First-principles data

We ran DFT (r2SCAN) on Sn2Se3 (space group R-3m) and found that its width of the photon-energy range with indefinite permittivity is 0.00 eV, its chroma C* is 7, its lightness in CIE L*a*b* colour space is 71, its a* (CIE 1976 L*a*b*) is -7, its b* is 1 and its lowest principal plasma energy is 3.15 eV.
We ran DFT (r2SCAN) on AuO (space group P42/mmc) and found that its volume per atom is 15.1 A^3/atom.